Calculated properties

alpha-Li2O was studied in HSE06 under pressure (with r2SCAN+rVV10's cells and pressures), where its least direct HSE06 gap's slope with the logarithm of the volume equals -8.27 eV. monoclinic VNbCl6 (space group P2/m, no. 10) was studied in r2SCAN+U+rVV10, where its net moment equals 0.00 μB per atom. Within hybrid DFT (HSE06), tetragonal IrMnO4 (space group I4_1md, no. 109) is found to have a calculated least direct gap of 1.54 eV. orthorhombic Cd5Au2Ca(110) surface (space group Immm, no. 71) was studied in DFT-PBEsol, where its surface energy equals 0.74 J/m². Ni13Ga9 (space group C2/m) was studied in PBEsol+DMFT at 600 K with a fixed double counting, paramagnetic, where its paramagnet's gap by DMFT equals 0.0 eV, its mass enhancement by DMFT equals 1.34, its electronic heat capacity coefficient γ by DMFT, per formula unit equals 30.8 mJ/(mol K²), its largest instantaneous local moment along one axis by DMFT equals 1.01 μB and its paramagnet's largest lasting local moment along one axis by DMFT equals 0.10 μB. Within DFT (r2SCAN), cubic K3SbS4 (space group I-43m, no. 217) is found to have a calculated band gap of 2.66 eV. orthorhombic Pt3MgO6 (space group Cmmm, no. 65) was studied in the RPA on formation and cohesion (on r2SCAN's orbitals), where its formation energy by the RPA equals -1.06 eV per atom and its cohesive energy by the RPA equals 4.35 eV per atom. tetragonal Ca2Ba2As2O (space group I4/mmm, no. 139) was studied in DFT (r2SCAN), where its volume equals 27.0 Å³ per atom.